Simulation summary

Formula	System	Theory	Remark	Result
m-HfO$_2$(001) on a-SiO$_2$	O vacancy (charge -1; spin moment 1 μB; 0.6 Å into the amorphous SiO2 from the interface; nearest its centre are Si at 1.4 Å, Hf at 1.9 Å and O at 2.1 Å) in a stack	PBEsol on HSE06 geometries	atoms' shifts narrowly missed their lab check; one small model of the interface	initial-state Si 2p binding energy shift due to the defect, for a single atom 3.7 Å from the defect centre -0.25 eV; initial-state O 1s BE shift due to the defect for the atom with the lower of 2 distinct values 3.9 Å from its center -0.25 eV; defect-induced initial-state O 1s binding-energy shift for one atom 3.9 Å from the defect center (higher-valued of 2 site types at that distance) -0.08 eV; initial-state O 1s binding energy shift due to the defect, for a single atom 4.0 Å from the defect centre -0.21 eV
Hf$_{0.5}$Zr$_{0.5}$O$_2$/SiO$_2$ bilayer on (001) silicon	interstitial H (charge +1; 7.8 Å into the Si from the Si/SiO2 interface at the channel's lower face; nearest its centre are H at 0.0 Å, Si at 1.6 Å and Si at 1.6 Å) in a stack	PBEsol on HSE06 geometries	atoms' shifts narrowly missed their lab check; one small model of the interface	initial-state Si 2p binding energy shift due to the defect, for a single atom 4.1 Å from the defect centre 0.26 eV
SiO2 on Si(111)	O vacancy (charge 0; 1.0 Å into the amorphous SiO2 from the interface; nearest its centre are Si at 1.2 Å, Si at 1.4 Å and O at 2.2 Å) in a stack	PBEsol on HSE06 geometries	atoms' shifts narrowly missed their lab check; one small model of the interface	initial-state Si 2p binding energy shift due to the defect, for a single atom 3.4 Å from the defect centre 0.11 eV; initial-state O 1s binding energy shift due to the defect, for a single atom 3.5 Å from the defect centre 0.03 eV; initial-state Si 2p binding energy shift due to the defect, for a single atom 3.5 Å from the defect centre 0.10 eV; initial-state O 1s binding energy shift due to the defect, for a single atom 3.7 Å from the defect centre 0.00 eV; initial-state O 1s binding energy shift due to the defect, for a single atom 3.8 Å from the defect centre -0.05 eV; defect-induced O 1s XPS binding energy shift in the initial-state approximation, averaged over 2 atoms located 3.9 Å from the center of the defect -0.03 eV
HfSiO$_4$-covered Si(001)	O vacancy (charge 0; 5.7 Å into the amorphous HfSiO4 from the interface; nearest its centre are Si at 1.2 Å, Si at 1.3 Å and O at 2.2 Å) in a stack	PBEsol on HSE06 geometries	atoms' shifts narrowly missed their lab check; one small model of the interface	initial-state Si 2p binding energy shift due to the defect, for a single atom 1.2 Å from the defect centre -0.10 eV; initial-state Si 2p binding energy shift due to the defect, for a single atom 1.3 Å from the defect centre -0.09 eV; initial-state O 1s binding energy shift due to the defect, for a single atom 2.2 Å from the defect centre 0.21 eV; defect-induced O 1s XPS binding energy shift in the initial-state approximation, averaged over 2 atoms located 2.4 Å from the center of the defect -0.03 eV; initial-state O 1s BE shift due to the defect for the atom with the lower of 2 distinct values 2.5 Å from its center -0.07 eV; defect-induced initial-state O 1s binding-energy shift for one atom 2.5 Å from the defect center (higher-valued of 2 site types at that distance) -0.01 eV
HfO$_2$/SiO$_2$ gate stack on Si$_{0.5}$Ge$_{0.5}$(001) biaxially strained to Si	Si dangling bond (backed by two Si and one Ge) with added F (charge 0; 0.2 Å into the amorphous SiO2 from the Si0.5Ge0.5/SiO2 interface at the channel's upper face; nearest its centre are F at 0.8 Å, Si at 0.8 Å and Si at 2.8 Å) in a stack	PBEsol on HSE06 geometries	atoms' shifts narrowly missed their lab check; one small model of the interface; the alloy is an ordered stand-in	initial-state Si 2p binding energy shift due to the defect, for a single atom 0.8 Å from the defect centre 0.80 eV; defect-induced Si 2p XPS binding energy shift in the initial-state approximation, averaged over 2 atoms located 2.8 Å from the center of the defect -0.03 eV; initial-state Ge 2p binding energy shift due to the defect, for a single atom 2.8 Å from the defect centre -0.01 eV; initial-state O 1s binding energy shift due to the defect, for a single atom 3.4 Å from the defect centre 0.01 eV; initial-state Si 2p binding energy shift due to the defect, for a single atom 3.8 Å from the defect centre 0.03 eV; initial-state O 1s binding energy shift due to the defect, for a single atom 3.9 Å from the defect centre -0.02 eV
Si$_3$N$_4$/Al$_{0.25}$Ga$_{0.75}$N (polar faces)	Si dangling bond (backed by three N) (charge -1; 5.2 Å into the amorphous Si3N4 from the interface at the N face (000-1) of Al0.25Ga0.75N; nearest its centre are Si at 0.0 Å, N at 1.8 Å and N at 1.8 Å) in a stack	PBEsol on HSE06 geometries	atoms' shifts narrowly missed their lab check; one small model of the interface	initial-state Si 2p binding energy shift due to the defect, for a single atom 3.5 Å from the defect centre -0.43 eV; initial-state N 1s binding energy shift due to the defect, for a single atom 3.6 Å from the defect centre -0.40 eV